Q: What does r2SCAN give for intermetallic MgZr3 (I4/mmm, #139) (+1.5% biaxial strain in the (001) plane, other dimensions held) (remark: doubtful)?
A: The mean Fermi velocity is 2.334 10⁵ m/s.

Task: estimate the HSE06 result for intermetallic Sc3Ag2Zn (P4/mmm, #123) (on the lattice of Sc3Cu2Zn) (remark: without LO-TO splitting).
Answer: highest zone-center phonon 232 cm-1